Simulation summary

Formula & Space group & Case & Method & Result \\
\hline
Cd1 Mg1 S1 Se1 & P3m1 & +1.5% (0001) biaxial strain, out-of-plane dimension fixed & HSE06@PBE & theoretical minimum direct energy gap 2.406 eV \\
Al3 B1 Ga2 N6 & P3m1 & - & PBE & cell parameter a 3.086 Å; unit-cell parameter c 14.96 Å; density 4.243 g/cm3; mean nearest-neighbour (NN) spacing 1.831 Å \\